1. cubic Ag12InAu3 in Im-3m: PET-OMat-S (machine-learned potential) formation enthalpy -0.06 eV/atom
2. monoclinic Hf3CuZn8 in Cm: HSE06 density of states within about 0.4 eV of the Fermi energy 0.476 states/eV per atom
3. monoclinic Ba2SrTaO6 in C2/m: PBEsol (remark: without LO-TO splitting) maximum zone-center phonon frequency (no LO-TO splitting) 735 cm⁻¹
4. cubic Zr3NbO in Pm-3m, C substitutional on O, 1 of 8 replaced: HSE06 density of states within about 0.4 eV of the Fermi energy 0.497 states/eV per atom
5. rhombohedral CsRb3Gd4Se8 in R-3m: PBEsol reciprocal of the direction-averaged inverse hole effective mass 0.384 m₀, Hill shear modulus 22.31 GPa, polycrystalline Young's modulus (Hill) 55.87 GPa, elastic stiffness c11 69.66 GPa, elastic stiffness c12 19.53 GPa, elastic stiffness c13 23.07 GPa
6. Ti2CoCu in P4mm, (110) surface, 4.3 Å film: PBEsol density of states within about 0.2 eV of the Fermi energy 1.178 states/eV per atom, maximum atom-resolved spin moment 0.000 μ_B
7. monoclinic WMoSSe3 in P2/m: r2SCAN+D3(BJ) lattice parameter a 5.654 Å, unit-cell parameter b 3.265 Å, unit cell dimension c 12.91 Å
8. triclinic Co3NiPt4Se16 in P1: rVV10 volume per atom 20.2 Å³/atom
9. rhombohedral MgLa2SiO6 in R-3, Cu substitutional on Mg, 1 of 7 replaced: HSE06 (remark: doubtful) calculated largest gap near E_F 3.305 eV
10. hexagonal Mg4Ir2GeSi in P-6m2: r2SCAN lattice parameter a 4.218 Å, unit cell dimension c 8.796 Å
11. orthorhombic CdSiAsP in I212121: PET-OMAD-S (machine-learned potential) volume per atom 22.2 Å³/atom
12. tetragonal Si4CSn3 in P-4m2: r2SCAN volume per atom 22.2 Å³/atom
13. orthorhombic Ba4SeTe3 in Pmmm, Sb substitutional on Te (site 2 of 2), 1 of 12 replaced: r2SCAN+D4 ΔE_sub 2.71 eV
14. tetragonal LaRu2In2B in P4/mmm: r2SCAN density of states within about 0.4 eV of the Fermi energy 0.407 states/eV per atom
15. NbPdSi in Pnma, V substituting for Nb, 25% V: r2SCAN lattice parameter a 6.422 Å, unit-cell parameter b 3.717 Å, unit cell dimension c 7.425 Å, average nearest-neighbor distance at the 13-coordinate dopant site 2.854 Å, ΔV/V (per-atom volumes) -1.933 %
16. triclinic CuZn2WO6 in P1, neutral Zn monovacancy (5-fold site), 30-atom cell, μ_i = μ_i(pure element): r2SCAN+rVV10 (remark: doubtful: it includes the strain energy of another functional's geometry) energy of formation 4.43 eV
17. orthorhombic Sc2S3(001) slab in Fddd, thickness t = 10.9 Å: PBEsol specific surface energy 0.59 J m-2
18. monoclinic PbGeI4 in C2/m, Al substitutional on Pb, Al doping level: 16.7%: DD-RSH-CAM calculated largest gap near E_F 1.408 eV, calculated energy gap between occupied and unoccupied states 1.090 eV, total spin magnetic moment of the cell 1 μ_B, maximum atom-resolved spin moment 0.419 μ_B
19. trigonal V2W6CN7 in P3m1: LDA (remark: doubtful: it includes the strain energy of another functional's geometry) formation enthalpy -0.99 eV/atom
20. orthorhombic Cu2Zn3(100) slab in Fdd2, thickness t = 8.7 Å: PET-OMAD-S (machine-learned potential) specific surface energy 1.07 J m-2
21. γ′-NbCo3: PBEsol density of states within about 0.4 eV of the Fermi energy 1.089 states/eV per atom
22. orthorhombic Co4Ni(010) slab in Immm, thickness t = 7.0 Å: HSE06 (remark: doubtful: the cells may be in different spin or electronic states, so their differences needn't come from the stated change) magnetization M 1.75 Bohr magnetons per atom
23. HfTe5 in Cm, sheet, 1 layer: LDA (remark: doubtful) electron affinity 4.56 eV
24. stannite Cu2ZnGeSe4: HSEsol calculated energy gap between occupied and unoccupied states 0.909 eV